## Na2K2PoTe (space group P4/nmm)
DFT (PBEsol) results
Hill shear modulus: 9.27 GPa
Hill Young's modulus EH: 23.54 GPa
C11: 31.80 GPa
C12: 6.04 GPa
C13: 12.48 GPa

## Al5CoGd (space group P4/mmm)
PET-OMat-S (machine-learned potential) results
Hill shear modulus: 75.50 GPa
Hill Young's modulus EH: 177.6 GPa
C11: 192.7 GPa
C12: 29.80 GPa
C13: 39.47 GPa
C33: 224.0 GPa

## RbNaCu2H4 (space group F-43m)
PET-OMat-S (machine-learned potential) results
Hill shear modulus: 10.80 GPa
Hill Young's modulus EH: 29.53 GPa
C11: 45.03 GPa
C12: 33.07 GPa
C44: 16.04 GPa
Poisson's ratio νH in the Hill approximation: 0.367

## LaN2 (space group Fm-3m)
PET-OMat-S (machine-learned potential) results
remark: doubtful: the cell is unstable against strain in DFT
Hill shear modulus: 48.14 GPa
Hill Young's modulus EH: 122.9 GPa
C11: 173.0 GPa
C12: 51.17 GPa
C44: 41.10 GPa
Poisson's ratio νH in the Hill approximation: 0.277